DFT results

Calculations on AuSb [Cm] with r2SCAN yield a plasma energy ħω_p of 6.40 eV, a √⟨v_F²⟩ of 10.3 ×10⁵ m/s, a bulk resistivity × electron mean free path of 12.9 ×10⁻¹⁶ Ω m², a minimum plasma energy ħω_p of 5.45 eV, a Drude plasma energy (maximum over directions) of 7.34 eV and a product of resistivity and electron mean free path along the most favourable axis of 10.2 ×10⁻¹⁶ Ω m².

Calculations on CaPdGe [Pnma] with r2SCAN yield a plasma energy ħω_p of 3.96 eV, a √⟨v_F²⟩ of 4.92 ×10⁵ m/s, a bulk resistivity × electron mean free path of 16.9 ×10⁻¹⁶ Ω m², a minimum plasma energy ħω_p of 3.38 eV, a Drude plasma energy (maximum over directions) of 4.43 eV and a product of resistivity and electron mean free path along the most favourable axis of 13.5 ×10⁻¹⁶ Ω m².

Calculations on Ti2TaTe6 [C2/m] with r²SCAN+rVV10 yield a plasma energy ħω_p of 3.03 eV, a √⟨v_F²⟩ of 4.46 ×10⁵ m/s, a bulk resistivity × electron mean free path of 25.2 ×10⁻¹⁶ Ω m², a minimum plasma energy ħω_p of 1.20 eV, a Drude plasma energy (maximum over directions) of 3.84 eV and a product of resistivity and electron mean free path along the most favourable axis of 16.0 ×10⁻¹⁶ Ω m².

With r2SCAN, we obtain for K3Li2F6 [Fmmm] a plasma energy ħω_p of 1.60 eV, a √⟨v_F²⟩ of 2.16 ×10⁵ m/s, a bulk resistivity × electron mean free path of 50.3 ×10⁻¹⁶ Ω m², a minimum plasma energy ħω_p of 0.06 eV, a Drude plasma energy (maximum over directions) of 2.76 eV and a product of resistivity and electron mean free path along the most favourable axis of 17.0 ×10⁻¹⁶ Ω m².

With r2SCAN, we obtain for ordered BaAg2Sb0.5As1.5 [P-4m2] a plasma energy ħω_p of 3.89 eV, a √⟨v_F²⟩ of 6.74 ×10⁵ m/s, a bulk resistivity × electron mean free path of 23.5 ×10⁻¹⁶ Ω m², a minimum plasma energy ħω_p of 1.34 eV, a Drude plasma energy (maximum over directions) of 4.67 eV and a product of resistivity and electron mean free path along the most favourable axis of 16.5 ×10⁻¹⁶ Ω m².

Calculations on Pt2AgGe4 [C2/m] with r2SCAN yield a plasma energy ħω_p of 5.35 eV, a √⟨v_F²⟩ of 7.85 ×10⁵ m/s, a bulk resistivity × electron mean free path of 13.9 ×10⁻¹⁶ Ω m², a minimum plasma energy ħω_p of 3.79 eV, a Drude plasma energy (maximum over directions) of 5.99 eV and a product of resistivity and electron mean free path along the most favourable axis of 11.3 ×10⁻¹⁶ Ω m².

Calculations on Y5GeSe4 [I4/m] with r2SCAN yield a plasma energy ħω_p of 4.73 eV, a √⟨v_F²⟩ of 7.40 ×10⁵ m/s, a bulk resistivity × electron mean free path of 16.8 ×10⁻¹⁶ Ω m², a minimum plasma energy ħω_p of 4.55 eV, a Drude plasma energy (maximum over directions) of 5.08 eV and a product of resistivity and electron mean free path along the most favourable axis of 15.0 ×10⁻¹⁶ Ω m².

Calculations on La4Y3 [I4/mmm] with r2SCAN yield a plasma energy ħω_p of 3.02 eV, a √⟨v_F²⟩ of 3.47 ×10⁵ m/s, a bulk resistivity × electron mean free path of 19.7 ×10⁻¹⁶ Ω m², a minimum plasma energy ħω_p of 1.63 eV, a Drude plasma energy (maximum over directions) of 3.52 eV and a product of resistivity and electron mean free path along the most favourable axis of 14.7 ×10⁻¹⁶ Ω m².

Calculations on Zr3Co6Si5 [Pmmn] with r2SCAN yield a plasma energy ħω_p of 1.55 eV, a √⟨v_F²⟩ of 2.01 ×10⁵ m/s, a bulk resistivity × electron mean free path of 46.0 ×10⁻¹⁶ Ω m², a minimum plasma energy ħω_p of 0.75 eV, a Drude plasma energy (maximum over directions) of 2.19 eV and a product of resistivity and electron mean free path along the most favourable axis of 27.0 ×10⁻¹⁶ Ω m².

Calculations on Sc2RuCu [P4/mmm] with r2SCAN yield a plasma energy ħω_p of 5.20 eV, a √⟨v_F²⟩ of 5.26 ×10⁵ m/s, a bulk resistivity × electron mean free path of 10.2 ×10⁻¹⁶ Ω m², a minimum plasma energy ħω_p of 4.65 eV, a Drude plasma energy (maximum over directions) of 6.17 eV and a product of resistivity and electron mean free path along the most favourable axis of 8.25 ×10⁻¹⁶ Ω m².

With r2SCAN, we obtain for SrIrPt [Imma] a plasma energy ħω_p of 4.01 eV, a √⟨v_F²⟩ of 4.94 ×10⁵ m/s, a bulk resistivity × electron mean free path of 16.8 ×10⁻¹⁶ Ω m², a minimum plasma energy ħω_p of 3.49 eV, a Drude plasma energy (maximum over directions) of 4.75 eV and a product of resistivity and electron mean free path along the most favourable axis of 12.2 ×10⁻¹⁶ Ω m².

Calculations on Ca2Au4InAl3 [P-4m2] with r2SCAN yield a plasma energy ħω_p of 5.23 eV, a √⟨v_F²⟩ of 7.65 ×10⁵ m/s, a bulk resistivity × electron mean free path of 14.2 ×10⁻¹⁶ Ω m², a minimum plasma energy ħω_p of 2.94 eV, a Drude plasma energy (maximum over directions) of 6.06 eV and a product of resistivity and electron mean free path along the most favourable axis of 10.7 ×10⁻¹⁶ Ω m².

With r2SCAN, we obtain for Na2CeTiS4 [P2/m] a plasma energy ħω_p of 0.39 eV, a √⟨v_F²⟩ of 0.66 ×10⁵ m/s, a bulk resistivity × electron mean free path of 274 ×10⁻¹⁶ Ω m², a minimum plasma energy ħω_p of 0.30 eV, a Drude plasma energy (maximum over directions) of 0.48 eV and a product of resistivity and electron mean free path along the most favourable axis of 203 ×10⁻¹⁶ Ω m².

Calculations on FePt5As [P4/mmm] with r2SCAN yield a plasma energy ħω_p of 2.41 eV, a √⟨v_F²⟩ of 4.01 ×10⁵ m/s, a bulk resistivity × electron mean free path of 37.8 ×10⁻¹⁶ Ω m², a minimum plasma energy ħω_p of 2.22 eV, a Drude plasma energy (maximum over directions) of 2.76 eV and a product of resistivity and electron mean free path along the most favourable axis of 32.3 ×10⁻¹⁶ Ω m².

Calculations on Ca3Sn2N2 [P21/m] with r2SCAN yield a plasma energy ħω_p of 3.10 eV, a √⟨v_F²⟩ of 6.93 ×10⁵ m/s, a bulk resistivity × electron mean free path of 38.2 ×10⁻¹⁶ Ω m², a minimum plasma energy ħω_p of 0.43 eV, a Drude plasma energy (maximum over directions) of 5.29 eV and a product of resistivity and electron mean free path along the most favourable axis of 13.2 ×10⁻¹⁶ Ω m².

With r2SCAN, we obtain for Sc3InO2 [Pmmn] a plasma energy ħω_p of 1.70 eV, a √⟨v_F²⟩ of 2.44 ×10⁵ m/s, a bulk resistivity × electron mean free path of 48.9 ×10⁻¹⁶ Ω m², a minimum plasma energy ħω_p of 1.06 eV, a Drude plasma energy (maximum over directions) of 2.40 eV and a product of resistivity and electron mean free path along the most favourable axis of 31.6 ×10⁻¹⁶ Ω m².

Calculations on Hf6PtZn5 [Immm] with r2SCAN yield a plasma energy ħω_p of 2.54 eV, a √⟨v_F²⟩ of 2.52 ×10⁵ m/s, a bulk resistivity × electron mean free path of 20.7 ×10⁻¹⁶ Ω m², a minimum plasma energy ħω_p of 2.21 eV, a Drude plasma energy (maximum over directions) of 2.83 eV and a product of resistivity and electron mean free path along the most favourable axis of 17.9 ×10⁻¹⁶ Ω m².

With r2SCAN, we obtain for V12Co [R-3m] a plasma energy ħω_p of 2.39 eV, a √⟨v_F²⟩ of 1.94 ×10⁵ m/s, a bulk resistivity × electron mean free path of 18.8 ×10⁻¹⁶ Ω m², a minimum plasma energy ħω_p of 2.38 eV, a Drude plasma energy (maximum over directions) of 2.40 eV and a product of resistivity and electron mean free path along the most favourable axis of 17.4 ×10⁻¹⁶ Ω m².

With r2SCAN, we obtain for Pd5CuAu6 [Immm] a plasma energy ħω_p of 5.64 eV, a √⟨v_F²⟩ of 6.58 ×10⁵ m/s, a bulk resistivity × electron mean free path of 11.9 ×10⁻¹⁶ Ω m², a minimum plasma energy ħω_p of 5.39 eV, a Drude plasma energy (maximum over directions) of 5.94 eV and a product of resistivity and electron mean free path along the most favourable axis of 11.2 ×10⁻¹⁶ Ω m².

Calculations on La6AlSi2 [Immm] with r2SCAN yield a plasma energy ħω_p of 1.55 eV, a √⟨v_F²⟩ of 1.83 ×10⁵ m/s, a bulk resistivity × electron mean free path of 40.4 ×10⁻¹⁶ Ω m², a minimum plasma energy ħω_p of 1.27 eV, a Drude plasma energy (maximum over directions) of 1.73 eV and a product of resistivity and electron mean free path along the most favourable axis of 32.2 ×10⁻¹⁶ Ω m².

Calculations on Mg3NiGa3Ge2 [P-62m] with r2SCAN yield a plasma energy ħω_p of 4.56 eV, a √⟨v_F²⟩ of 9.43 ×10⁵ m/s, a bulk resistivity × electron mean free path of 23.2 ×10⁻¹⁶ Ω m², a minimum plasma energy ħω_p of 3.77 eV, a Drude plasma energy (maximum over directions) of 5.82 eV and a product of resistivity and electron mean free path along the most favourable axis of 15.0 ×10⁻¹⁶ Ω m².

With r2SCAN, we obtain for LaScAu4Al2 [R-3m] a plasma energy ħω_p of 5.02 eV, a √⟨v_F²⟩ of 6.43 ×10⁵ m/s, a bulk resistivity × electron mean free path of 13.5 ×10⁻¹⁶ Ω m², a minimum plasma energy ħω_p of 3.93 eV, a Drude plasma energy (maximum over directions) of 5.49 eV and a product of resistivity and electron mean free path along the most favourable axis of 11.6 ×10⁻¹⁶ Ω m².

Calculations on SrPtGa4 [Cmcm] with r2SCAN yield a plasma energy ħω_p of 4.62 eV, a √⟨v_F²⟩ of 7.30 ×10⁵ m/s, a bulk resistivity × electron mean free path of 18.1 ×10⁻¹⁶ Ω m², a minimum plasma energy ħω_p of 3.73 eV, a Drude plasma energy (maximum over directions) of 5.48 eV and a product of resistivity and electron mean free path along the most favourable axis of 13.1 ×10⁻¹⁶ Ω m².

With r2SCAN, we obtain for Sr2Ca5Mg [I4/mmm] a plasma energy ħω_p of 2.55 eV, a √⟨v_F²⟩ of 2.83 ×10⁵ m/s, a bulk resistivity × electron mean free path of 24.0 ×10⁻¹⁶ Ω m², a minimum plasma energy ħω_p of 2.00 eV, a Drude plasma energy (maximum over directions) of 2.78 eV and a product of resistivity and electron mean free path along the most favourable axis of 20.4 ×10⁻¹⁶ Ω m².

Calculations on NbPt6Ag [P4/mmm] with r2SCAN yield a plasma energy ħω_p of 4.52 eV, a √⟨v_F²⟩ of 3.97 ×10⁵ m/s, a bulk resistivity × electron mean free path of 10.7 ×10⁻¹⁶ Ω m², a minimum plasma energy ħω_p of 3.79 eV, a Drude plasma energy (maximum over directions) of 4.84 eV and a product of resistivity and electron mean free path along the most favourable axis of 9.74 ×10⁻¹⁶ Ω m².

Calculations on Ca8RhAg2 [C2/m] with r2SCAN yield a plasma energy ħω_p of 3.14 eV, a √⟨v_F²⟩ of 3.74 ×10⁵ m/s, a bulk resistivity × electron mean free path of 20.4 ×10⁻¹⁶ Ω m², a minimum plasma energy ħω_p of 2.81 eV, a Drude plasma energy (maximum over directions) of 3.30 eV and a product of resistivity and electron mean free path along the most favourable axis of 18.6 ×10⁻¹⁶ Ω m².

Calculations on Co5B2P [I4/mcm] with r2SCAN yield a plasma energy ħω_p of 3.05 eV, a √⟨v_F²⟩ of 2.69 ×10⁵ m/s, a bulk resistivity × electron mean free path of 19.6 ×10⁻¹⁶ Ω m², a minimum plasma energy ħω_p of 2.82 eV, a Drude plasma energy (maximum over directions) of 3.16 eV and a product of resistivity and electron mean free path along the most favourable axis of 18.5 ×10⁻¹⁶ Ω m².

With r2SCAN, we obtain for Mg4Ni3Rh [R-3m] a plasma energy ħω_p of 4.85 eV, a √⟨v_F²⟩ of 8.54 ×10⁵ m/s, a bulk resistivity × electron mean free path of 18.5 ×10⁻¹⁶ Ω m², a minimum plasma energy ħω_p of 4.83 eV, a Drude plasma energy (maximum over directions) of 4.88 eV and a product of resistivity and electron mean free path along the most favourable axis of 18.5 ×10⁻¹⁶ Ω m².

With r2SCAN, we obtain for YZnGa2 [Cmcm] a plasma energy ħω_p of 4.36 eV, a √⟨v_F²⟩ of 6.25 ×10⁵ m/s, a bulk resistivity × electron mean free path of 17.3 ×10⁻¹⁶ Ω m², a minimum plasma energy ħω_p of 4.04 eV, a Drude plasma energy (maximum over directions) of 4.80 eV and a product of resistivity and electron mean free path along the most favourable axis of 16.4 ×10⁻¹⁶ Ω m².

Calculations on Ba3YbRu2O9 [P63/mmc] with r2SCAN yield a plasma energy ħω_p of 0.23 eV, a √⟨v_F²⟩ of 0.65 ×10⁵ m/s, a bulk resistivity × electron mean free path of 715 ×10⁻¹⁶ Ω m², a minimum plasma energy ħω_p of 0.05 eV, a Drude plasma energy (maximum over directions) of 0.28 eV and a product of resistivity and electron mean free path along the most favourable axis of 509 ×10⁻¹⁶ Ω m².

With r2SCAN, we obtain for U2Co2Sn [P4/mbm] a plasma energy ħω_p of 2.91 eV, a √⟨v_F²⟩ of 2.47 ×10⁵ m/s, a bulk resistivity × electron mean free path of 16.4 ×10⁻¹⁶ Ω m², a minimum plasma energy ħω_p of 2.77 eV, a Drude plasma energy (maximum over directions) of 3.16 eV and a product of resistivity and electron mean free path along the most favourable axis of 14.2 ×10⁻¹⁶ Ω m².

Calculations on Mg5ZnGa6 [Immm] with r2SCAN yield a plasma energy ħω_p of 8.81 eV, a √⟨v_F²⟩ of 13.0 ×10⁵ m/s, a bulk resistivity × electron mean free path of 8.61 ×10⁻¹⁶ Ω m², a minimum plasma energy ħω_p of 7.99 eV, a Drude plasma energy (maximum over directions) of 9.25 eV and a product of resistivity and electron mean free path along the most favourable axis of 7.84 ×10⁻¹⁶ Ω m².